Simulation summary

Calculations on fluorite CdF$_{2}$ (under an applied pressure of 2.5 GPa) with PBEsol yield a theoretical band gap of 2.96 eV. When CdF2 (Fm-3m) at ambient pressure is measured, the band gap is 8.0 eV (approximate value).
With r2SCAN, we obtain for β-CoAl ((001)-plane biaxial strain: -0.5%) a density of states within about 0.2 eV of the Fermi level of 0.343 states/eV per atom, a mean Fermi velocity of 2.966 10⁵ m/s, a Drude plasma energy (mean over directions) of 3.806 eV, a Drude plasma energy (in the basal plane) of 3.782 eV, a Drude plasma energy (along c) of 3.853 eV and a resistivity times mean free path, ρλ (mean over directions) of 19.77 10⁻¹⁶ Ω m².
With PBEsol, we obtain for dolomite CaMgC$_{2}$O$_{6}$ in No. 148 a mean electron mass of 1.75 m_e.
Calculations on NiAl$_{3}$ in No. 187 with r2SCAN yield a volume of 14.1 Å³/atom.
With PBEsol+D3(BJ), we obtain for AlB$_{2}$N$_{3}$ in No. 119 ((100)-plane biaxial strain: +1%) (remark: doubtful) a hole mass (harmonic mean over directions) of 0.789 m_e.
With LDA (VWN), we obtain for Cd2C in Fm-3m a density of states within about 0.2 eV of the Fermi level of 0.131 states/eV per atom.
With r2SCAN+D4, we obtain for beta-cristobalite SiO$_{2}$ in No. 122 (remark: doubtful: it includes the strain energy of another functional's geometry) an energy of formation of -3.07 eV/atom. In the lab, SiO2 (phase not stated) shows a formation enthalpy of -217.7 kcal/mol (298 K, crystalline).
With PBEsol, we obtain for TiSi2C3 in I-4m2 (+1% biaxial strain in the (001) plane) a hole mass (harmonic mean over directions) of 0.726 m_e, a shear modulus (Hill average) of 85.45 GPa, a Young's modulus (Hill average) of 223.1 GPa, an elastic constant C11 of 388.5 GPa and an elastic constant C12 of 48.78 GPa.